## an O vacancy near the interface of amorphous Al2O3 on amorphous SiO2, 2.6 Å into the amorphous Al2O3 from interface 1
HISS results
remark: one site in one model; shallow levels aren't counted; a nearby site is lower; a lower state of another sort isn't counted; a lower structure may be missing
stable charge with the Fermi level at the VBM of amorphous Al2O3: 2 e
stable charge with the Fermi level at the CBM of amorphous Al2O3: -2 e